Simulation summary

[HSE] zinc oxide (ZnO), Sn_Zn-H_i associate (remark: Sn_Zn–H_i(+3) is lower with its parts further apart): binding energy (positive if they attract) (Sn_Zn(+2) + H_i(+1) → Sn_Zn–H_i(+3)) = -1.01 eV
[r²SCAN+U] IrV3O9 (001) (C2/c), terminated by a half layer of IrO, with O beneath, from the bulk band edges: electron affinity = 5.77 eV
[HSE] K2TiO3 (Cmcm), Ga on Ti's site: transition level above valence band (+1/0) = 1.18 eV, transition level below conduction band (+1/0) = 4.01 eV, transition level above valence band (0/-1) = 1.34 eV, transition level below conduction band (0/-1) = 3.85 eV
[r²SCAN] gadolinium titanate (Gd2Ti2O7) (Fd-3m), neutral V_Gd, Gd-rich regime: unrelaxed formation energy = 15.00 eV, change of net moment = 6 μB